crystal; system; method; Bader charge of Ge (ground state) [e]; Bader charge of Ge (with the core hole, counting its charge) [e]; range of the initial-state Ge 3d5/2 shifts over the like atoms (highest less lowest) [eV]
Ge(100)-(2×1) slab with one SH at the same end of every dimer in a row and one H at the opposite end; "surface Ge atom (bonded to S and 3 Ge; 2.1 Å below the surface's top heavy atom; one of 4 alike)"; r2SCAN on r2SCAN+rVV10 geometries; 0.36; 0.04; 0.08